First-principles data

| Formula | Symmetry | Theory | Remark | Result |
|---|---|---|---|---|
| Au2 Mn1 Se4 Zr1 | Fmm2, #42 | optPBE-vdW | - | calculated energy gap 0.54 eV |
| Co4 Pt5 | I4/mmm, #139 | DFT (PBEsol) | without LO-TO splitting | maximum zone-center phonon frequency (no LO-TO splitting) 226 cm-1 |